MgIrZn in C2/m, point defect Mg(Zn)×, 36-atom cell by HSEsol => mean density of states in a window of roughly ±0.4 eV centred on EF 0.399 states/eV per atom
GdH₃ in P-3c1, point defect V(Gd)×, 24-atom cell by TM (remark: doubtful) => mean density of states in a window of roughly ±0.4 eV centred on EF 0.100 states/eV per atom, spin polarization near the Fermi level 8.69 %, total spin moment ms of the cell 6.468 Bohr magnetons, maximum atom-resolved spin moment 6.782 Bohr magnetons
TaRh2Ni in P4/mmm, neutral Ni vacancy, 32-atom cell by DFT-r2SCAN => mean density of states in a window of roughly ±0.4 eV centred on EF 0.673 states/eV per atom
ZrRhCuSi₂ in F222 by DFT-r2SCAN => mean density of states in a window of roughly ±0.4 eV centred on EF 0.458 states/eV per atom
TaW₃Mo₃N₇ in Cm by TM => mean density of states in a window of roughly ±0.4 eV centred on EF 0.492 states/eV per atom
La₃Co₃Ni₃As₅P in P2, far pair by DFT-r2SCAN => mean density of states in a window of roughly ±0.4 eV centred on EF 0.567 states/eV per atom
V3CrFe10 in Amm2 by DFT-PBEsol => mean density of states in a window of roughly ±0.4 eV centred on EF 0.774 states/eV per atom, spin polarization near the Fermi level 21.10 %, maximum atom-resolved spin moment 2.477 Bohr magnetons, mixing enthalpy with respect to I4/mmm Cr₂Fe₅ and I4/mmm V₂Fe₅ -11.25 meV atom⁻¹
post-perovskite CaIrO₃ by rVV10 => mean density of states in a window of roughly ±0.4 eV centred on EF 0.533 states/eV per atom
Cr₂Ta₂C₃ in P-1, point defect Crᵢ×, 35-atom cell by DFT-HSE06 => mean density of states in a window of roughly ±0.4 eV centred on EF 0.351 states/eV per atom
KPrS₂ in R-3m by rMS-RPBEl (remark: doubtful: the cells may be in different spin or electronic states, so their differences needn't come from the stated change) => mean density of states in a window of roughly ±0.4 eV centred on EF 0.782 states/eV per atom
Pt₂CuAl in P4/mmm, point defect Si(Al), 12.5% Si by DFT-HSE06 (remark: doubtful: the k-mesh, or the interpolation on it, may be too coarse) => mean density of states in a window of roughly ±0.4 eV centred on EF 0.174 states/eV per atom
IrPtSn₄ in P4/mmm, point defect Cu(Ir), 1 in 4 by DFT (LDA) (remark: doubtful) => mean density of states in a window of roughly ±0.4 eV centred on EF 0.338 states/eV per atom